Simulation summary

AlN, (Si_Al + O_N) complex, charge -1, spin 1/2, about Cs symmetry, nucleus: N with 4 Al at 1.88 to 1.90 Å, 3.62 Å from the atom with the most spin, mean of 2 alike
functional: HSE
nitrogen-14 hyperfine interaction tensor eigenvalue closest to zero: 16.5 MHz
¹⁴N principal hyperfine coupling constant (middle by magnitude): 16.6 MHz
¹⁴N HFC tensor principal value of greatest magnitude: 20.2 MHz
part of the ¹⁴N hyperfine constant a_iso due to core-electron spin polarization: -0.80 MHz

GaN, Au_i center, charge 0, spin 1/2, about C1 symmetry, nucleus: N with 4 Ga at 1.93 to 1.98 Å, 3.08 Å from the atom with the most spin
functional: HSE
nitrogen-14 hyperfine interaction tensor eigenvalue closest to zero: 23.9 MHz
¹⁴N principal hyperfine coupling constant (middle by magnitude): 23.9 MHz
¹⁴N HFC tensor principal value of greatest magnitude: 31.2 MHz
part of the ¹⁴N hyperfine constant a_iso due to core-electron spin polarization: -1.91 MHz

beta-Si3N4, Hg_Si center, charge -3, spin 1/2, about Cs symmetry, nucleus: N with 3 Si at 1.74 to 1.76 Å, 3.15 Å from the atom with the most spin
functional: HSE
remark: this charge is never the stable one
nitrogen-14 hyperfine interaction tensor eigenvalue closest to zero: 4.24 MHz
¹⁴N principal hyperfine coupling constant (middle by magnitude): 4.29 MHz
¹⁴N HFC tensor principal value of greatest magnitude: 10.4 MHz
part of the ¹⁴N hyperfine constant a_iso due to core-electron spin polarization: -1.88 MHz

BN [F-43m, no. 216], (V_N + Si_B) complex, charge 0, spin 1, about C3v symmetry, nucleus: N with 4 B at 1.54 to 1.57 Å, 2.8 Å from the atom with the most spin, mean of 6 alike
functional: HSE
nitrogen-14 hyperfine interaction tensor eigenvalue closest to zero: 4.41 MHz
¹⁴N principal hyperfine coupling constant (middle by magnitude): 4.62 MHz
¹⁴N HFC tensor principal value of greatest magnitude: 8.10 MHz
part of the ¹⁴N hyperfine constant a_iso due to core-electron spin polarization: -0.91 MHz